First-principles data

B1 MgO, pair made of substitutional boron on the magnesium site and substitutional boron on the magnesium site, charge -1, C2v symmetry, local vibrational mode: the 3rd highest of 5, shared by the defect's B and B by DFT-r2SCAN => angle of the mode eigenvector to a ⟨110⟩ axis at the second of the defect's two boron atoms 10 deg